Calculated properties

| Formula | Space group | Functional | Result |
|---|---|---|---|
| BaIrTlH6 | F-43m | at 0 K, r2SCAN | largest clamped Pockels coefficient r 10.02 pm/V; clamped n³r in the best direction 95.4 pm/V; largest clamped n³r over the permittivity along the field 7.67 pm/V |
| RbAg3S2 | P-3m1 | DD-r2SCANH with spin-orbit coupling | excess of the least direct gap over the band gap by DD-r2SCANH 0.49 eV |
| Ag2HgAs2 | Cmcm | r2SCAN+rVV10 | volume 24.8 Å³/atom |
| PtAsS | P-6m2 | r²SCAN | density 4.52 g/cm³; energy above competing phases 571 meV/atom; cohesive energy 3.78 eV/atom; states at Fermi level 0.34 per eV per atom |